DFT results

We ran r2SCAN+rVV10 on pseudomorphic V on Ti(0001) and found that its minimum principal heteroepitaxial strain from its own bcc (110) lattice (positive for tension) is -1.6 %, its major principal misfit strain vs its own bcc (110) (positive = tensile) is 20.5 % and its lattice mismatch strain of the film against fcc (111) at the same volume per atom (positive if the film is stretched) is 10.5 %. When pseudomorphic V on Hf(0001) is calculated with r2SCAN+rVV10, the minimum principal heteroepitaxial strain from its own bcc (110) lattice (positive for tension) is 7.1 %, the major principal misfit strain vs its own bcc (110) (positive = tensile) is 31.2 % and the lattice mismatch strain of the film against fcc (111) at the same volume per atom (positive if the film is stretched) is 20.2 %. When pseudomorphic Os on Fe(110) is calculated with r2SCAN+rVV10, the lower principal misfit strain (positive if stretched) (against its own hcp (0001)) is -14.6 %, the higher principal misfit strain (positive if stretched) (against its own hcp (0001)) is 4.5 % and the biaxial strain ε vs. bcc (110) at equal volume per atom (tensile > 0) is -5.8 %.